When tetragonal thallium monoselenide (I4/mcm) is calculated with PBE, the enthalpy of formation is -0.25 eV per atom. Experimentally, TlSe (tetragonal, I4/mcm) has a formation enthalpy of -61.1 kJ/mol (298 K). We ran PBE+U on monoclinic O$_{9}$P$_{2}$Sr$_{2}$V (Cc) and found that its enthalpy of formation is -3.08 eV per atom. When monoclinic CO$_{6}$Si$_{2}$ (C2) is calculated with PBE+D3(BJ) (remark: doubtful: it includes the strain energy of another functional's geometry), the enthalpy of formation is -2.15 eV per atom. When SnGeSi2O8 (Immm) is calculated with rSCAN, the enthalpy of formation is -2.32 eV per atom. When hexagonal AlBN$_{2}$ (P$\bar{6}$2m) is calculated with PET-MAD-S 1.6 (machine-learned potential) (remark: doubtful: it includes the strain energy of another functional's geometry), the enthalpy of formation is -1.07 eV per atom. We ran PET-MAD-S 1.6 (machine-learned potential) on CuInNF (P3m1) and found that its enthalpy of formation is -0.61 eV per atom. When tetragonal Ge$_{2}$O$_{6}$TiZr (I4mm) is calculated with r2SCAN, the enthalpy of formation is -2.39 eV per atom. We ran PET-OMat-S (machine-learned potential) on tetragonal Al$_{3}$Cu$_{2}$Pt (P4/mmm) and found that its enthalpy of formation is -0.45 eV per atom. When cubic AlLa$_{2}$O$_{6}$Ru (Fm$\bar{3}$m) is calculated with SevenNet-l3i5 (machine-learned potential), the enthalpy of formation is -2.63 eV per atom. When monoclinic Eu$_{2}$O$_{3}$Zn (C2/c) is calculated with PBE+U, the enthalpy of formation is -2.62 eV per atom. When Sn2GeSi5 (Cmm2) is calculated with PBE, the enthalpy of formation is 0.11 eV per atom. When Fe2Pt2PdNi3 (Pmm2) is calculated with vdW-DF-cx (remark: doubtful: it includes the strain energy of another functional's geometry), the enthalpy of formation is -0.11 eV per atom.